According to DFT-r2SCAN, Cl on the Si site at the tetragonal MoSi2(110)‖bcc Ta(110) coincidence interface (occupying the Si lattice site 1.2 Å from the boundary plane, 1.06 nm² of interface per impurity atom, 3:7 surface cell coincidence, in-plane misorientation 24.7°, Ta slab strained by 1.4% and -3.1%) (remark: not checked against measurements; an idealized interface, with no sites tried inside the Ta) has a segregation energy from a substitutional site in bulk MoSi2 (negative if bound) of -1.39 eV.

At the DFT-r2SCAN level, tetragonal MoSi2(110)/β-Si3N4(0001) coincidence interface with Mn substituting for Si (solute at the most compressed of the Si sites, 0.53 nm² of interface per solute, matching 3:1 surface unit cells, rotated 29.9°, Si3N4 at 3.1% and 2.8% strain) (remark: not checked against measurements; an idealized interface, with no sites tried inside the Si3N4) shows a segregation energy from a substitutional site in bulk MoSi2 (negative if bound) of -0.68 eV.

At the RPBE level, P on the Si site at the (103)[010] symmetric tilt grain boundary in C11b MoSi2 (1 solute atom per 0.99 nm²) (remark: not checked against measurements) shows a segregation energy from a substitutional site in bulk MoSi2 (negative if bound) (most stable site) of 0.02 eV.

At the DFT-r2SCAN level, Al substituted for Mo at the coincidence interface of tetragonal MoSi2(110) and the O-terminated α-quartz SiO2(0001) surface (solute occupying an Mo site 1.3 Å from the interface plane, one per 1.59 nm², surface cells matched 9:7, rotated by 19°, SiO2 strained 4.4% and 4%) (remark: not checked against measurements; an idealized interface, with no sites tried inside the SiO2; the partner has distorted) shows a segregation energy from a substitutional site in bulk MoSi2 (negative if bound) of -4.59 eV.